First-principles data

the reaction (CH3)2NNH2* → CH3N(CH2)NH2* + H* on Rh(111) precovered with 9.9 F per nm², 1.01 nm² cell by RPBE//rev-vdW-DF2 -> activation energy (Ea) relative to the adsorbed reactant state 0.61 eV, difference in gas-referenced transition-state energy between the covered and clean surfaces (covered − clean) -1.75 eV